1. CsHgAlF6 [P312], neutral Hg interstitial, 27-atom cell, from the pure elements: LDA (remark: doubtful: it includes the strain energy of another functional's geometry) E_f 0.5 eV
2. monoclinic MgZr3Sc3Sn [Pm, no. 6]: HSE06 E_f -0.2 eV atom⁻¹
3. tetragonal MnTe [I-4m2, no. 119], Se on the Te site, 1 in 16: LDA+U net μ_spin per cell 0.000 μB, largest local magnetic moment (spin contribution) 4.434 μB
4. CaMgF4, film, in (001) orientation,, about 8 Å thick (on the ordered crystal's own axes): PBEsol IP 7.5 eV